Simulation summary

| Formula | Symmetry | Case | Method | Result | experimental value |
|---|---|---|---|---|---|
| YBiTe3 | R3m | - | r2SCAN+D4 | energy of a vacancy of Te in a face 0.85 eV | - |
| orthorhombic RbCu<sub>2</sub>TaSe<sub>4</sub> | #40 | neutral V<sub>Cu</sub> defect, Cu-rich | r²SCAN | formation energy 1.14 eV | - |
| rhombohedral Ag<sub>3</sub>ScCl<sub>6</sub> | #148 | - | r²SCAN | bulk modulus 41 GPa | - |
| orthorhombic Ce<sub>2</sub>Sn<sub>5</sub> | #65 | - | r2SCAN+rVV10 | elongation of the equilibrium shape 1.03; flatness of the equilibrium shape 1.019; mean surface energy of the equilibrium shape 0.90 J/m²; formation energy of a 5 nm particle -0.444 eV per atom; sphericity of the equilibrium shape 0.94 | - |
| NaCl-type MnTe | - | - | r²SCAN | density 6.13 g/cm³; energy above competing phases 92 meV/atom; cohesive energy 3.26 eV/atom | MnTe (P63/mmc): cohesive energy 585 kJ/mol, or 3.03 eV per atom (heats of formation); MnTe (hexagonal, P63/mmc): density 6.2 g/cm³ |
| monoclinic Ni<sub>3</sub>Te<sub>4</sub> | #12 | - | r2SCAN+rVV10 | computed band gap 0.00 eV | - |
| (100) orthorhombic HgS<sub>2</sub> surface | #61 | - | the study of adsorption in HSE06+D4 (starting from r2SCAN's structures) | adsorption energy of CO by HSE06+D4 -0.17 eV | - |
| LuNiGe2 | Immm | (105) surface | RPBE | adsorption energy of whole H2S in RPBE -0.39 eV | - |